With HSE06, we obtain for oxygen-vacancy–hydrogen complex near the interface of an amorphous Al2O3 film on amorphous InGaZn4O7 (2.2 Å into the amorphous InGaZn4O7 from interface 1) (remark: one site in one model; a metastable level; the glass itself may hold the carrier; the passivant doesn't stay bonded at the defect; includes a wider rearrangement of the stack; its depth differs with its charge; this method missed its lab check) an Et − Ev (+3/+2), a-InGaZn4O7 of 2.09 eV.
With TASK, we obtain for hydrogen interstitial near the heterointerface of an amorphous HfO2 film on amorphous InGaZn4O7 (3.4 Å into the amorphous InGaZn4O7 from interface 1, bonded to 1 O at charge +1, bonded to 2 Zn at charge -1) (remark: one site in one model; one charge is only metastable; the glass itself may hold the carrier; the same calculation in HSE06 missed its lab check) an Et − Ev (+1/-1), a-InGaZn4O7 of 2.51 eV.